Computed values

## Pd₄PtInGe (space group P4/mmm, #123)
r2SCAN results
remark: metallic, and in good metals electrons carry most of the heat
Pugh's ratio B/G: 2.93
longitudinal sound velocity: 4.56 km s⁻¹
transverse sound velocity: 2.21 km s⁻¹
vm: 2.48 km s⁻¹
Debye temp.: 292 K
lower limit of lattice thermal conductivity: 0.78 W m⁻¹ K⁻¹